Calculated properties

Task: estimate the GGA-PBEsol result for Ga2Al2NSb3 [Pm].
Answer: mass density 5.037 g cm⁻³, avg. NN distance rNN 2.296 Å, unit-cell parameter a 6.615 Å, cell length b 4.020 Å, unit-cell parameter c 7.100 Å and conventional-cell β 90.81 degrees